Computed values

| Compound | Space group | System | Theory | Result |
|---|---|---|---|---|
| H-phase Ti₂AlC | - | - | PBEsol+DMFT | largest lasting moment of a d shell in the paramagnet 0.059 μB; largest instantaneous moment of a d shell 1.553 μB; mass enhancement of the quasiparticles 1.102 |
| Ni2GaAl | Fm-3m | - | PBEsol+DMFT | largest lasting moment of a d shell in the paramagnet 0.051 μB; largest instantaneous moment of a d shell 0.942 μB; mass enhancement of the quasiparticles 1.177 |
| TiTaS | P4/nmm | - | PBEsol+DMFT | largest lasting moment of a d shell in the paramagnet 0.075 μB; largest instantaneous moment of a d shell 1.564 μB; mass enhancement of the quasiparticles 1.093 |
| ScTiNbAu | P4mm | - | PBEsol+DMFT | largest lasting moment of a d shell in the paramagnet 0.212 μB; largest instantaneous moment of a d shell 1.796 μB; mass enhancement of the quasiparticles 1.138 |
| PbCr₂O₆ | P3̄1m | - | PBEsol+DMFT | largest lasting moment of a d shell in the paramagnet 1.071 μB; largest instantaneous moment of a d shell 1.978 μB; mass enhancement of the quasiparticles 2.302 |
| Mn₂SnSe₄ | Cmmm | lattice fixed to that of Mn₂SnS₄ | PBEsol+DMFT | largest lasting moment of a d shell in the paramagnet 4.684 μB; largest instantaneous moment of a d shell 4.719 μB |
| CaNiZn | Imma | - | PBEsol+DMFT | largest lasting moment of a d shell in the paramagnet 0.053 μB; largest instantaneous moment of a d shell 0.912 μB; mass enhancement of the quasiparticles 1.156 |
| MnCd3Se4 | P-42m | - | PBEsol+DMFT | largest lasting moment of a d shell in the paramagnet 4.815 μB; largest instantaneous moment of a d shell 4.834 μB |